First-principles data

formula & space group & case & method & remark & result \\
\hline
PTa & I4$_1$md, tetragonal & unsupported (112) film with a thickness of 3.04 nm, made, [11$\bar{1}$] transport at 300 K, 28 atomic planes, top and bottom surfaces differ, upper one terminated by Ta & PBEsol + non-self-consistent spin-orbit coupling on rescaled r2SCAN geometries & not checked against measurements; functionals differ widely on its moments & width-normalised ballistic conductance for a chemical potential shift of -0.2 eV 3.46 G₀/nm; width-normalised ballistic conductance for a chemical potential shift of -0.1 eV 3.98 G₀/nm; width-normalised ballistic conductance for a chemical potential shift of +0.1 eV 3.73 G₀/nm; width-normalised ballistic conductance for a chemical potential shift of +0.2 eV 4.04 G₀/nm \\
SiC & P63mc & recoiling Si atom, 4H polytype, on one of the polytype's inequivalent sites, bonded to 4 C, 192-atom cell at 0 K, kicked about 3° off [0001], 3° from pointing at a bonded neighbour, on a line that passes 0.1 Å from the C atom 1.9 Å ahead, one trajectory after a recoil of 61.6 eV & r2SCAN molecular dynamics & - & potential energy relative to the perfect crystal at 414.27 fs 17.00 eV; potential energy relative to the perfect crystal at 621.47 fs 13.34 eV \\
diamond (C) & - & substitutional Zn impurity, charge 0, spin 1, about C2v symmetry, nucleus: C with 4 C at 1.53 to 1.55 Å, 2.34 Å from the atom with the most spin, mean of 6 alike & r2SCAN on HSE06 geometries & - & net spin within the atom's Voronoi cell 0.039 electrons \\
a-In-Ga-O (cation ratio In:Ga = 1:2) & - & defect-free, melt-quenched sample 6 & HSE06 ΔSCF on r2SCAN geometries & such values missed their lab check; a learned potential made the glass & Δ[E$_B$(O 1s) − E$_B$(In 3d)] (mean binding energies, relative to crystalline In$_2$O$_3$) 0.30 eV; shift in the mean binding-energy separation (O 1s minus Ga 2p) with respect to crystalline β-Ga$_2$O$_3$ -0.16 eV \\
formation of CH$_3$CH(CH$_3$)O* and H* from CH$_3$CH(CH$_3$)OH* on the Mo(110) slab with EtCp preadsorbed at a surface density of 2.3 nm⁻² & - & lateral cell area: 1.75 nm² & harmonic transition-state theory on rev-vdW-DF2 & this method missed its lab check on clean surfaces' barriers; may be too fast, as any rise to the separated fragments isn't counted & base-10 logarithm of the forward reaction rate constant in s⁻¹ at 200 °C 11.8; base-10 logarithm of the forward reaction rate constant in s⁻¹ at 300 °C 12.0; base-10 logarithm of the forward reaction rate constant in s⁻¹ at 400 °C 12.1 \\
beta-Ga2O3 & C2/m & Ge on Ga's site next to Mg on Ga's site, charge +1, spin 1/2, on the Ga site with 4 O at a mean 1.84 Å and the Ga site with 6 O at a mean 2.00 Å, about C1 symmetry, nucleus: Ga with 4 O at 1.82 to 1.91 Å, 3.27 Å from the atom with the most spin & r2SCAN on HSE06 geometries & the sign means little, as η is near 1 & ⁶⁹Ga nuclear quadrupole coupling eQV_zz/h 24.7 MHz \\
Ti(CH3CH(CH2)O)(CH3CH(CH3)O)3 adsorbed on Si/Ti-terminated C54-TiSi2(131) (axes a < b < c) & - & - & rev-vdW-DF2 & this method missed its lab check & formation energy taking Ti(s), CH$_4$(g), H$_2$O(g) and H$_2$(g) as the reference states 0.91 eV \\
a-Ga-Zn-O (cation ratio Ga:Zn = 1:5) & - & Zn atom (bonded to 4 O; 2.42 Å from the defect) at interstitial H (charge -1; as a hydroxyl; nearest metals Zn at 2.4 Å, Ga at 2.4 Å, Zn at 2.5 Å, Zn at 2.7 Å and Zn at 2.7 Å) & r2SCAN & not checked against measurements; a learned potential made the glass; metals trap two of the electrons, and in HSE06 such forms are almost never as stable as charge +1; includes a lasting rearrangement of the glass; without the cell's charged background, about 0.2 eV higher per unit of positive charge; with the core hole its sign may differ & Zn 1s binding energy shift in the initial-state approximation, relative to the Zn mean in the pristine film 0.25 eV; initial-state contribution to the Zn 1s binding energy shift, referenced to the same atom with no defect present 0.24 eV \\